| formula | system | theory | remark | ¹⁷O C_Q [MHz] |
|---|---|---|---|---|
| amorphous form of InGaZnO4 | O atom (bonded to 3 Ga and 1 Zn; 3.44 Å from the defect) at interstitial H (charge -1; as H on metal; nearest metals Zn at 1.6 Å, Zn at 1.7 Å, In at 3.2 Å, In at 3.2 Å and Ga at 3.3 Å) | HSE06 on r2SCAN geometries | such values missed their lab check; a learned potential made the glass; usually not the lowest form at this charge; the sign means little, as η is near 1 | -4.42 |